* Au2CuK3Cl9 (P-3m1, no. 164): r2SCAN+rVV10 distance between the nearest copper and chlorine atoms 2.39 Å, distance between the nearest gold and chlorine atoms 2.50 Å, distance between the nearest potassium and chlorine atoms 3.43 Å
* zinc pyrovanadate (Zn2V2O7) (P-1, no. 2): r²SCAN distance between the nearest vanadium and oxygen atoms 1.65 Å, distance between the nearest zinc and oxygen atoms 1.96 Å
* BiZnTi (I4/mmm, no. 139): r²SCAN distance between the nearest titanium and zinc atoms 2.77 Å, distance between the nearest zinc and bismuth atoms 2.95 Å
* C13H16ClCuN3O3 (P-1, no. 2): r2SCAN+rVV10 distance between the nearest hydrogen and chlorine atoms 2.11 Å
* C20H16ClNO (P-1, no. 2): r2SCAN+rVV10 distance between the nearest hydrogen and nitrogen atoms 1.01 Å, distance between the nearest carbon and hydrogen atoms 1.08 Å, distance between the nearest carbon and oxygen atoms 1.22 Å, distance between the nearest carbon and nitrogen atoms 1.37 Å, shortest C–C bond length 1.38 Å, distance between the nearest carbon and chlorine atoms 1.74 Å
* FeAl (R-3m): r²SCAN distance between the nearest iron and aluminum atoms 2.47 Å, shortest Fe–Fe bond length 2.48 Å
* Sc2IrPtAl4 (Amm2): r²SCAN distance between the nearest iridium and aluminum atoms 2.51 Å, distance between the nearest platinum and aluminum atoms 2.53 Å, distance between the nearest scandium and iridium atoms 2.72 Å, distance between the nearest scandium and platinum atoms 2.73 Å
* TiRbCsS3 (C2/m, no. 12): r2SCAN+rVV10 distance between the nearest titanium and sulfur atoms 2.20 Å, distance between the nearest rubidium and sulfur atoms 3.30 Å, distance between the nearest cesium and sulfur atoms 3.52 Å
* Al3Au2IrTiHf2 (Amm2, no. 38): r²SCAN distance between the nearest gold and aluminum atoms 2.56 Å, distance between the nearest iridium and aluminum atoms 2.58 Å, distance between the nearest titanium and iridium atoms 2.64 Å, distance between the nearest hafnium and iridium atoms 2.75 Å
* C26H34O8 (P1, no. 1): r2SCAN+rVV10 distance between the nearest hydrogen and oxygen atoms 0.97 Å, distance between the nearest carbon and hydrogen atoms 1.08 Å, distance between the nearest carbon and oxygen atoms 1.20 Å, shortest C–C bond length 1.33 Å
* IrRu2W (Cmcm, no. 63): r²SCAN shortest Ru–Ru bond length 2.67 Å, distance between the nearest tungsten and ruthenium atoms 2.69 Å, distance between the nearest ruthenium and iridium atoms 2.70 Å
* Al2Au8Mg (C2/m, no. 12): r²SCAN distance between the nearest gold and aluminum atoms 2.64 Å, distance between the nearest magnesium and gold atoms 2.77 Å
* ZnPt3 (Cmmm, no. 65): r²SCAN shortest Pt–Pt bond length 2.74 Å, distance between the nearest platinum and zinc atoms 2.74 Å
* Ga4Au3Sr2Sb (P-4m2, no. 115): r²SCAN distance between the nearest gold and gallium atoms 2.53 Å, distance between the nearest gallium and antimony atoms 2.77 Å, distance between the nearest strontium and gallium atoms 3.41 Å
* Ni2BiK3O6 (C2/m, no. 12): r2SCAN+U distance between the nearest bismuth and oxygen atoms 2.14 Å, distance between the nearest nickel and oxygen atoms 2.14 Å, distance between the nearest potassium and oxygen atoms 2.63 Å
* La3NiPt2Sn3 (P-62m): r²SCAN distance between the nearest nickel and tin atoms 2.75 Å, distance between the nearest platinum and tin atoms 3.00 Å, distance between the nearest lanthanum and platinum atoms 3.10 Å
* Ir9VNb2 (P4/mmm, no. 123): r²SCAN shortest Ir–Ir bond length 2.69 Å, distance between the nearest vanadium and iridium atoms 2.69 Å, distance between the nearest niobium and iridium atoms 2.74 Å
* PtOs2La6Br3 (C2/m, no. 12): r2SCAN+rVV10 distance between the nearest lanthanum and osmium atoms 2.83 Å, distance between the nearest lanthanum and platinum atoms 2.94 Å, distance between the nearest lanthanum and bromine atoms 3.30 Å
* Ta6CN (P-31c, no. 163): r²SCAN distance between the nearest tantalum and carbon atoms 2.15 Å, distance between the nearest tantalum and nitrogen atoms 2.15 Å
* Ga2Rh3Sc (P-3m1, no. 164): r²SCAN distance between the nearest rhodium and gallium atoms 2.60 Å, distance between the nearest scandium and rhodium atoms 2.64 Å
* MgAc2GeO6 (P4/mmm, no. 123): r²SCAN distance between the nearest germanium and oxygen atoms 1.86 Å, distance between the nearest magnesium and oxygen atoms 1.99 Å, distance between the nearest actinium and oxygen atoms 2.78 Å
* CeNa2Rb2O4 (C2/m, no. 12): r²SCAN distance between the nearest cerium and oxygen atoms 2.21 Å, distance between the nearest sodium and oxygen atoms 2.28 Å, distance between the nearest rubidium and oxygen atoms 2.77 Å
* V2NbBa3O9 (Cm, no. 8): r2SCAN+U distance between the nearest vanadium and oxygen atoms 1.81 Å, distance between the nearest niobium and oxygen atoms 1.96 Å, distance between the nearest barium and oxygen atoms 2.82 Å
* Cu6ZrY (Pmm2, no. 25): r²SCAN shortest Cu–Cu bond length 2.46 Å, distance between the nearest zirconium and copper atoms 2.70 Å, distance between the nearest yttrium and copper atoms 2.85 Å
* TiMnTlTe3 (P2_1/m, no. 11): r2SCAN+rVV10 distance between the nearest manganese and tellurium atoms 2.64 Å, distance between the nearest titanium and tellurium atoms 2.84 Å, distance between the nearest thallium and tellurium atoms 3.43 Å
* MnCoRb2Se4 (Fddd, no. 70): r2SCAN+rVV10 distance between the nearest cobalt and selenium atoms 2.33 Å, distance between the nearest manganese and selenium atoms 2.37 Å, distance between the nearest rubidium and selenium atoms 3.48 Å
* Y3CSb (P4/mbm, no. 127): r²SCAN distance between the nearest yttrium and carbon atoms 2.45 Å, distance between the nearest yttrium and antimony atoms 3.21 Å
* Sn5Nb6Sc (R-3m, no. 166): r²SCAN shortest Nb–Nb bond length 2.81 Å, distance between the nearest niobium and tin atoms 2.89 Å, distance between the nearest scandium and tin atoms 2.89 Å
* SnCs2P2 (Ibam, no. 72): r2SCAN+rVV10 distance between the nearest tin and phosphorus atoms 2.54 Å, distance between the nearest cesium and phosphorus atoms 3.67 Å
* TlSm2F7 (Cmmm): r²SCAN distance between the nearest samarium and fluorine atoms 2.24 Å, distance between the nearest thallium and fluorine atoms 3.09 Å
* C12H15O2S4Sb (P-1, no. 2): r2SCAN+rVV10 distance between the nearest hydrogen and carbon atoms 1.08 Å, distance between the nearest carbon and oxygen atoms 1.31 Å, shortest C–C bond length 1.39 Å, distance between the nearest carbon and sulfur atoms 1.66 Å, distance between the nearest antimony and carbon atoms 2.17 Å
* Ga3Mo2Ta4C3 (C2/c, no. 15): r²SCAN distance between the nearest molybdenum and carbon atoms 2.15 Å, distance between the nearest tantalum and carbon atoms 2.16 Å, distance between the nearest molybdenum and gallium atoms 2.73 Å